Calculated properties

* adsorbate-free (1̄11) face of monoclinic-phase HfO₂, band of the antisymmetric deformation of CH3 bonded to Si (6 modes per cell) at the reacting site after the step SiMe3Cl → SiMe3* + Cl*, computational cell 1.3 nm² in area: rev-vdW-DF2 (remark: such values missed their lab check in r2SCAN+rVV10; the product may have lower forms) intensity-weighted centroid of the harmonic frequencies 1416 cm⁻¹
* (CH₃)₃CNH₂ adsorbed on NH-precovered Ir(111) with 7.8 NH per nm², slab area 1.03 × 10⁻¹⁴ cm² per cell: rev-vdW-DF2 (remark: this method missed its lab check on clean surfaces; the layer has a lower arrangement that the search missed; it binds differently on the clean surface) adsorption energy penalty vs. the clean surface (positive = weaker binding) 0.94 eV
* Ge(111), with one H on each top Ge atom, etch step (*Ge)SiCl3 + HF(g) + H2O(g) → *GeH + H2O(g) + SiCl3F(g) (HF breaking the last Si-Ge back bond, with H2O as the proton's relay), 1.25 nm² cell: rev-vdW-DF2//r2SCAN+rVV10 (remark: r2SCAN+rVV10 missed its lab check on barriers) activation barrier relative to the adsorbed reactants 1.50 eV, ΔE_TS vs. isolated reactants 0.74 eV, reverse barrier height measured from the adsorbed product state 1.80 eV
* reaction [Hf(C₆H₄O₂)(H₂O)₆]²⁺ ⇌ [Hf(C₆H₄O₂)(OH)(H₂O)₄]⁺ + H₂O + H⁺ in aqueous solution, ligand, in any protonation state: catecholate: r2SCAN-D4/SMD//B3LYP-D4 with no outer waters and a literature proton hydration energy (remark: the same calculation in ωB97M-V/SMD missed its lab check; the method's mean absolute error on like measurements is 4.0 log units) −log K_a at 25 °C -2.8
* A-La₂O₃, vacancy on the lanthanum sublattice adjacent to hafnium incorporated on the lanthanum sublattice, most stable geometry for each charge state: r²SCAN (remark: not checked against measurements) Ω_rel for q = -3 with E_F at the valence-band maximum 3.6 Å^3, relaxation volume ΔV_rel of the -3 charge state, Fermi energy at the conduction band edge 2.7 Å^3
* Si2N2O (Cmc21), Mn on Si's site, charge -2, spin 5/2, about C1 symmetry, nucleus: Si with 1 O at 1.56 Å and 3 N at 1.75 Å, 3.13 Å from the atom with the most spin: DD-PBE0 on HSE06 geometries Voronoi spin population of the atom 0.011 electrons
* Hf₀.₅Zr₀.₅O₂ (polar orthorhombic, No. 29) doped with Si and Ce on 3.12% and 3.12% of the cation sites respectively, no applied stress, Hf₁₅Zr₁₅SiCeO₆₄ quasirandom supercell (one configuration), homogeneous reversal via polar-spacer layer interchange: r²SCAN (remark: the same calculation in r2SCAN+rVV10 missed its lab check; another path to the same state is lower; real films switch at far lower fields) intrinsic switching field from the maximum slope of the energy path, forward 10.3 MV/cm, intrinsic coercive field for backward switching, from the steepest slope of the energy path 11.2 MV/cm
* WBr₅ + 5/3 Al(CH₃)₃ → W + 5/3 AlBr₃ + 5/2 C₂H₆ (solid W, all other species gaseous): optB88-vdW//rev-vdW-DF2 (remark: this method missed its lab check, putting depositions too far uphill) ΔE_rxn (electronic) -5.39 eV, Gibbs reaction energy at 200 °C, all gases at 1 bar each -5.63 eV, Gibbs reaction energy at 300 °C, all gases at 1 bar each -5.71 eV, Gibbs reaction energy at 400 °C, all gases at 1 bar each -5.78 eV
* interstitial F at the coincidence interface of tetragonal MoSi2(110) with TiN(001), one solute atom per 1.06 nm², matched at 6:12 surface cells, rotated by 1.7°, TiN strained by 2.7% and -3.8%: RPBE (remark: the same calculation in r2SCAN missed its lab check; an idealized interface, with no sites tried inside the TiN) solute-induced change in the work of separation per solute atom in the Rice-Wang model, solute on the TiN side after fracture (negative = embrittling) -3.04 eV
* diffusion of the Mo self-interstitial along the coincidence interface of tetragonal MoSi2(110) with Ta-terminated WC-type TaN(0001), lattices matched 4:9 by surface cells, in-plane rotation 0.1°, TaN lattice strained to fit by 2.8% and 2.5%: RPBE (remark: the same calculation in r2SCAN missed its lab check; an idealized interface; may depend on the cell's width; the defect's lowest form includes an antisite, and might come apart) segregation energy relative to the same defect in bulk MoSi₂ (negative = favourable) -3.33 eV
* reaction [WO₃(OH)]⁻(aq) + C₆H₆O₃(aq) ⇌ [WO₂(C₆H₅O₃)(OH)₂]⁻(aq), ligand, in any protonation state: maltolate: ωB97M-V/SMD//B3LYP-D4 with no outer waters (remark: not checked against measurements, and ωB97M-V/SMD's mean absolute error on binding constants is 9.3 log units) log10 equilibrium constant (25 °C) 3.0, standard molar Gibbs energy of reaction at 25 °C -17.1 kJ/mol
* Pt (Fm-3m), interstitial He, under 1 bar of He, if no compound forms: RPBE on rescaled r2SCAN geometries (remark: not checked against measurements; run without spin, though r2SCAN would give the crystal moments) log10 of the equilibrium concentration of dissolved He in atoms per host atom at 100 °C -73.7, log10 of the equilibrium concentration of dissolved He in atoms per host atom at 400 °C -43.3, log10 of the equilibrium concentration of dissolved He in atoms per host atom at 800 °C -29.2
* gaseous ZnEt(NHtBu), name: (tert-butylamido)(ethyl)zinc: binary-encounter-Bethe (BEB) theory on G0W0 levels//ωB97X-D3(BJ) (remark: this method missed its lab check) peak electron-impact TICS 23.3 Å²
* hexagonal BN, aluminum incorporated on the boron sublattice, at the measured lattice, charge -1, spin 1/2, about Cs symmetry, nucleus: N with 2 B at 1.41 Å and 1 Al at 1.78 Å, 3.63 Å from the atom with the most spin, mean of 2 alike: HSE (remark: this charge is never the stable one) spin-up minus spin-down p occupation in the atom's PAW sphere 0.004 electrons
* F-43m AlSb with [Ge_Sb] = 1.1×10²¹ cm⁻³ (6.25% of Sb sites), neutral dopants in a periodic supercell, lattice constants fixed at the undoped r2SCAN+rVV10 values, without SOC: HSE06 on r2SCAN geometries (remark: this method missed its lab check) calculated doping-induced band gap change between the host-like band edges -0.072 eV
* cubic Mo (Im3̄m), (100) cleavage with Be replacing Mo atoms at the fracture plane, 2.52 Be atoms/nm² (1 per 4 primitive surface cells), charge-neutral supercell, cleaved between atomic layers 1.58 Å apart: PBEsol on rescaled r2SCAN geometries (remark: not checked against measurements; may be of another magnetic state) relaxed work of separation W_sep (both surfaces combined) 6.47 J m⁻²